Computed values

ordered TiGe0.5Si1.5 (space group C2221), dilute Co impurity by GGA-PBEsol -> heat of solution of Co 0.23 eV, heat of solution of Co at saturation 1.53 eV, change of volume by one atom of Co -6.0 Å³
scandium hafnium nitride (ScHf4N4) (space group I4/m), dilute Co impurity by r²SCAN -> heat of solution of Co 1.98 eV, heat of solution of Co at saturation 2.45 eV, change of volume by one atom of Co -3.6 Å³
titanium molybdenum carbide (Ti4MoC4) (space group I4/m), dilute Co impurity by r²SCAN -> heat of solution of Co 1.13 eV, heat of solution of Co at saturation 1.13 eV, change of volume by one atom of Co -3.8 Å³
Cr3Si-type Nb3Si, dilute Co impurity by r²SCAN -> heat of solution of Co -0.34 eV, heat of solution of Co at saturation -0.06 eV, change of volume by one atom of Co -0.9 Å³